First-principles data

Formula, Symmetry, System, Theory, Remark, Result
intermetallic Cu2Al3, #164, "freestanding [0001]-oriented nanowire, 0.61 nm in diameter,, 10 atoms per repeat, as Al6Cu4", RPBE on rescaled r2SCAN geometries, this method missed its lab check on elements' work functions; partly reconstructed from the ideal cut; counted from a Fermi level inside its gap, work function Φ 4.14 eV
InAlP2 (indium aluminum phosphide), #115, antimony-for-indium substitution (SbIn), DD-RSH-CAM, -, "r_min(Sb–P), charge state q = +2 2.50 Å; displacement of Sb from the lattice site in charge state +2 0.02 Å; r_min(Sb–P), charge state q = +1 2.58 Å; displacement of Sb from the lattice site in charge state +1 0.01 Å; r_min(Sb–P), charge state q = 0 2.64 Å; displacement of Sb from the lattice site in charge state 0 0.03 Å"
amorphous GaZnO_x (Ga/Zn = 5/1), -, "Zn atom (bonded to 4 O; 3.23 Å from the defect) at interstitial H (charge -1; as H on metal; nearest metals Ga at 1.6 Å, Zn at 2.0 Å, Ga at 3.1 Å, Zn at 3.1 Å and Zn at 3.2 Å)", LAK on r2SCAN geometries, such values missed their lab check; a learned potential made the glass; usually not the lowest form at this charge; includes a lasting rearrangement of the glass, ⁶⁷Zn quadrupole coupling constant (C_Q) -14.4 MHz
the reaction CH3N(CH3)CH2CH2NCH3* → CH3N(CH3)CH2CH2NCH2* + H* on Al-terminated Ni2Al3(10-11), -, -, rev-vdW-DF2, "the barrier may be too low, as DFT didn't follow the whole path", "C–H distance in the transition state, breaking bond 2.16 Å; magnitude of the imaginary frequency at the transition state in the rigid-slab approximation 35 cm-1; transition-state net Bader charge of the adsorbate -1.12 e; ZPE difference between transition state and initial state -0.16 eV"
wurtzite AlN, P63mc, "Be on Al's site next to Be on Al's site, in its lowest form at each charge", r2SCAN meta-GGA, not checked against measurements, "lowest principal value of the force dipole tensor at defect charge q = -1, Fermi level at the top of the valence band (positive when it dilates the crystal) -11.2 eV; middle of the three eigenvalues of the elastic dipole P, charge state q = -1, Fermi level pinned at the VBM, P > 0 for expansion -6.1 eV; largest principal elastic dipole component, q = -1, Fermi level referenced to and set at the VBM (positive sign for lattice dilation) -6.0 eV"
hydroxylated (001) face of monoclinic-phase ZrO2 bearing 7.5 bridging OH groups per square nanometer, -, "C atom (in C4H10AlO; bonded to 3 H and C; one of 2 alike) of the adsorbed product of the step O-H* + AlMe2(OiPr) → O-AlMe(OiPr)* + CH4, coverage 0.93 per nm²", PBEsol ΔSCF on r2SCAN+rVV10 geometries, not checked against measurements; the product may have lower forms, C 1s core-level shift (CLS) referenced to the C atom with 3 H and one C as neighbors in an isolated AlMe2(OiPr) molecule -0.93 eV
amorphous InZnO_x (In/Zn = 1/2), -, "In atom (bonded to 5 O; to 6 O without the defect; 2.50 Å from the defect) at an O vacancy holding one H (charge +1; as H on metal; the missing O was bonded to 2 In and 2 Zn; nearest metals Zn at 2.0 Å, In at 2.1 Å, Zn at 2.1 Å, In at 2.5 Å and Zn at 2.9 Å)", HSE06 on r2SCAN geometries, "such values missed their lab check, which had only other elements; a learned potential made the glass", C_Q (e²qQ/h) of ¹¹⁵In 277 MHz
Ga2O3 in the amorphous phase, -, "O atom (bonded to 3 Ga; 2.84 Å from the defect) at an O vacancy holding one H (charge -1; as H on metal; the missing O was bonded to 3 Ga; nearest metals Ga at 1.5 Å, Ga at 1.7 Å, Ga at 2.0 Å, Ga at 3.1 Å and Ga at 3.3 Å)", r2SCAN meta-GGA, "not checked against measurements; a learned potential made the glass; metals trap two of the electrons; without the cell's charged background, about 0.2 eV higher per unit of positive charge; with the core hole its sign may differ", initial-state O 1s binding energy relative to the average for oxygen in the defect-free film -0.26 eV; initial-state O 1s core-level binding energy shift relative to the same atom in the defect-free structure -0.28 eV
an In dangling bond (backed by two As and one O) near the interface of HfO2 on In-terminated InAs(001), -, "0.3 Å into the InAs from interface 1, the upper cation-terminated (001) face of InAs against HfO2, total charge +1, reaction: In-H → bare In + H in a nearby bond", HISS + transition-state theory with a kT/h prefactor, one path at one site in one model; the bonds that change differ from those named; an end point may not be fully relaxed; not checked against measurements, "log10(k_reverse [s⁻¹]) at 125 °C, incl. ZPE 9.0; log10(k_reverse [s⁻¹]) at 400 °C, incl. ZPE 10.8"
Mg_Ga-H complex near the a-HfO2/a-InGaZnO4 interface, -, 3.1 Å into the amorphous InGaZnO4 from interface 1, r2SCAN meta-GGA, one site in one model; its depth differs with its charge; not checked against measurements, "H dissociation energy to interstitial H 5.8 Å into a-InGaZnO4, E_F at the VBM of a-InGaZnO4 0.08 eV"
"(Al,Gd):HfO2, tetragonal P42/nmc, 6.25% Al plus 6.25% Gd cation-site substitution with compensating vacancies on 3.12% of O sites", -, "stress-free, one quasi-random Hf28Al2Gd2O62 cell", r2SCAN meta-GGA, "not checked against measurements; the tetragonal cell is distorted, and is tetragonal only on average", shortest pseudocubic lattice parameter 5.093 Å; second-longest pseudocubic lattice parameter 5.096 Å; largest pseudocubic lattice parameter 5.156 Å
bare monoclinic HfO2(-111), -, "Ga atom (in C4H10Ga; bonded to 2 C, and to 2 O of the surface) of the adsorbed product of the step GaEt3 → GaEt2* + Et*, coverage 0.76 per nm²", r2SCAN on r2SCAN+rVV10 geometries, the product may have lower forms, ground-state Bader charge of Ga 1.44 e; Bader charge of Ga with the core hole (hole charge included) 1.74 e; adsorbate Bader electron gain in the core-hole state (overstates charge transfer) 0.25